Computed values

rev-vdW-DF2 run on SnGeO4 (Cmmm) (remark: without LO-TO splitting) finished: top optical phonon = 737 cm-1
GGA-PBE run on NbRuSr2O6 (I4/m, #87) finished: energy of formation = -2.45 eV/atom